DFT results

With GGA-PBEsol, we obtain for ordered Al₀.₅In₀.₅ (P4/mmm, No. 123) (remark: doubtful: the cell and its end members may not have kept one structure) an energy of mixing from Al and In in the Fm-3m structure of 150.9 meV/atom.